We ran optB88-vdW//rev-vdW-DF2 on the transfer of one hydrogen atom from Rh(CH2CHCH2)(CO)2* to the surface, leaving Rh(CH2CHCH)(CO)2*, on Al/Rh-terminated RhAl(110) at an initial coverage of 15.8 Al* per nm² (1.01 nm² cell) (remark: the same calculation in rev-vdW-DF2 missed its lab check on clean surfaces' barriers; the surface itself rearranges) and found that its Ea from the adsorbed reactant is 1.99 eV and its apparent activation energy relative to the gas-phase reactant is -0.28 eV. When the Al impurity on the (111) surface of iridium (Ir) (#225) (unreconstructed, with the B step (close-packed, with a triangular microfacet), on the vicinal (332) surface with terraces 12.5 Å wide, one Al per 8.1 Å of step) is calculated with DFT-PBEsol (remark: the same calculation in r2SCAN+rVV10 missed its lab check), the step binding energy (most stable step site vs. most stable terrace site, positive if the step is favored) is 0.50 eV, the ΔE_step per unit step length (Al, terrace → step) is -62 meV/Å, the dilute-limit Boltzmann estimate of log10(best step site occupancy/best terrace site occupancy) at 25 °C is 8.5, the dilute-limit Boltzmann estimate of log10(best step site occupancy/best terrace site occupancy) at 200 °C is 5.4 and the dilute-limit Boltzmann estimate of log10(best step site occupancy/best terrace site occupancy) at 400 °C is 3.8. We ran PBEsol on HSE06 geometries on a nearest-neighbor Mg(Zr)–Y(Zr) pair in monoclinic zirconia (#14) (charge 0, spin 1/2, about C1 symmetry, nucleus: Y with 7 O at 2.17 to 2.40 Å, part of the defect, 3.23 Å from the atom with the most spin) and found that its Voronoi spin population of the atom is 0.004 electrons. We ran B2GP-PLYP-D3(BJ)//ωB97X-D3(BJ) on the gas-phase ion-pair formation e⁻ + Sc(NEtMe)2(OH) → Sc(NEtMe)2⁺ (rearranged) + OH⁻ + e⁻ (remark: not checked against measurements) and found that its Eth (thermochemical, 0 K) is 8.62 eV.